Computed values

w-AlN, complex formed by a B-for-Al substitution and a Ca-for-Al substitution, charge 0, spin 1/2, about Cs symmetry, nucleus: Al with 4 N at 1.88 to 1.90 Å, 4.59 Å from the atom with the most spin, mean of 2 alike by DD-PBE0 on HSE06 geometries (remark: the isotropic part lacks core polarization) -> isotropic hyperfine parameter a for ²⁷Al 3.37 MHz, axial part b of the aluminum-27 hyperfine interaction (A∥ = A_iso + 2b) 1.16 MHz
θ-Al2O3 (C2/m, no. 12), complex formed by a Mg-for-Al substitution and an Al vacancy defect, charge -1, spin 3/2, on the Al site with 4 O at a mean 1.77 Å and the Al site with 6 O at a mean 1.93 Å, about Cs symmetry, nucleus: Al with 6 O at 1.82 to 1.95 Å, 4.78 Å from the atom with the most spin, mean of 2 alike by r2SCAN on HSE06 geometries (remark: the ground state is unsure; the isotropic part lacks core polarization) -> isotropic hyperfine parameter a for ²⁷Al -9.68 MHz, axial part b of the aluminum-27 hyperfine interaction (A∥ = A_iso + 2b) 0.42 MHz